Simulation summary

Compound; Symmetry; Case; Functional; Result
Ir4NiAu; P4/mmm; -; DFT (PBEsol); "density of states within about 0.2 eV of the Fermi level 1.132 states/eV per atom; shear modulus (Hill average) 131.1 GPa; Young's modulus (Hill average) 342.8 GPa; elastic constant C11 528.5 GPa; elastic constant C12 187.5 GPa; elastic constant C13 224.6 GPa"
δ-AuSn; P6_3/mmc; ε_[11-20] = +1%, uniaxial; HSE12s; "density of states within about 0.2 eV of the Fermi level 0.308 states/eV per atom; mean Fermi velocity 12.59 10⁵ m/s"
W2Ti2CuAl3; P4mm; -; HSE12s+SOC; density of states within about 0.2 eV of the Fermi level 0.598 states/eV per atom
Zr2NbMoN4; Pmm2; -; r2SCAN+rVV10; density of states within about 0.2 eV of the Fermi level 0.431 states/eV per atom
Sn2Pb3Si3; R3m; -; DFT (PBEsol); density of states within about 0.2 eV of the Fermi level 0.415 states/eV per atom
MgNiIn; I4mm; -; DFT (PBEsol); "density of states within about 0.2 eV of the Fermi level 0.391 states/eV per atom; mean Fermi velocity 6.401 10⁵ m/s; shear modulus (Hill average) 34.47 GPa; Young's modulus (Hill average) 90.21 GPa; elastic constant C11 116.5 GPa; elastic constant C12 78.81 GPa"
YScTi; I4mm; -; HSE06 hybrid DFT; "density of states within about 0.2 eV of the Fermi level 1.092 states/eV per atom; mean Fermi velocity 2.842 10⁵ m/s"
SrAg2GaAl; Imm2; -; BEEF-vdW; density of states within about 0.2 eV of the Fermi level 0.432 states/eV per atom
ZrVRu2; P4/mmm; -; optB86b-vdW; "density of states within about 0.2 eV of the Fermi level 1.247 states/eV per atom; mean Fermi velocity 2.261 10⁵ m/s"
MgLa2; Cmcm; (001)-plane biaxial strain: +0.5%; AM05; density of states within about 0.2 eV of the Fermi level 1.183 states/eV per atom
La4Al2O; I4/mmm; -; HSE03; density of states within about 0.2 eV of the Fermi level 0.609 states/eV per atom
W2RhAl; I4/mmm; -; r2SCAN meta-GGA; "density of states within about 0.2 eV of the Fermi level 0.595 states/eV per atom; mean Fermi velocity 5.255 10⁵ m/s; Drude plasma energy (mean over directions) 6.071 eV; Drude plasma energy (in the basal plane) 6.372 eV; Drude plasma energy (along c) 5.419 eV; resistivity times mean free path, ρλ (mean over directions) 8.468 10⁻¹⁶ Ω m²"